First-principles data

At the LDA level, a Zn dopant on a Ga site (ZnGa) in ordered In1.5Ga0.5O3 [R3] (substituted fraction x = 1/4) (remark: doubtful: it includes the strain energy of another functional's geometry) shows a substitutional energy of 3.1 eV.

According to PET-OMAD-S (machine-learned potential), Ga substituting for Al in V2AlC MAX phase [P63/mmc] (1 in 8) has a substitutional energy of -0.1 eV.